Computed values

formula; system; method; mean bond length ⟨r⟩ of the stretching bonds [angstrom]
α-cristobalite SiO2(101) with 4.9 single silanols per nm²; "band of the Si-O stretch of OH bonded to Si (the lower in wavenumber of 2 such; one mode per cell) at the reacting site before the step O-Mo(NMe2)3* → O-MoH(NMe2)2* + MeN=CH2 (earlier: Mo(NMe2)4 binds at O-H and loses NMe2 as HNMe2), 1.6 nm² cell"; PBEsol; 1.643